First-principles data

BCl3 on trimethylsilylated α-cristobalite SiO2(101) (2.4 OSiMe3 and 2.4 OH per nm²), 0.61 intact molecules per nm² by r²SCAN+rVV10 (remark: distant slab atoms move, so it may depend on the cell's size; one of several forms of this termination; at best metastable, as a reacted form is lower in r2SCAN+rVV10) → min. d(B–O), adsorbate B to surface O 1.61 Å, largest change in B-Cl bond length on adsorption 0.094 Å
underdense amorphous InGaZnO4 of density 5.24 g/cm³, 96 O atoms, quenched sample no. 1, free of defects by r²SCAN with semicore states (remark: such values missed their lab check; a learned potential made the glass) → overall mean magnitude of the ¹⁷O NMR quadrupolar coupling C_Q 4.16 MHz, average absolute nuclear quadrupole coupling constant (C_Q) of ¹⁷O for the 67 sites with 3-fold metal coordination 4.80 MHz, average absolute nuclear quadrupole coupling constant (C_Q) of ¹⁷O for the 29 sites with 4-fold metal coordination 2.66 MHz
amorphous InGaZnO_x (In/Ga/Zn molar ratio 1/2/1), Ga atom (neighbours O at 1.85, 1.86, 1.89 and 1.90 Å; nearest metal Zn at 2.79 Å; 2.99 Å from the defect) at interstitial H (charge 0; as H on metal; nearest metals Zn at 1.8 Å, Ga at 2.5 Å, Ga at 2.9 Å, Ga at 3.0 Å and Ga at 3.1 Å) by DFT-r2SCAN (remark: a learned potential made the glass; this form is never the stable one in HSE06) → site-projected s spin magnetisation (PAW sphere) -0.001 electrons, np↑ − np↓ within the atomic PAW sphere -0.001 electrons, on-site d spin population (PAW sphere) 0.000 electrons
pristine mixed-dimer-terminated InP(001)-2×4, reaction AsH2C(CH3)3(g) → AsHC(CH3)3* + H* (dissociative adsorption; AsHC(CH3)3 goes to the In atom and H to the P atom) at the two atoms of one dimer (bare In and bare P), in-plane supercell area 2.77 nm² by r²SCAN+rVV10 → formed As-In bond length in the final state (FS) 2.62 Å, formed H-P bond length in the final state (FS) 1.42 Å